Q: What does PBE+D3(BJ) give for Hf2SSe2Te in Pm, #6?
A: The density of states N(E) averaged over approximately E_F ± 0.4 eV is 0.143 states/eV per atom.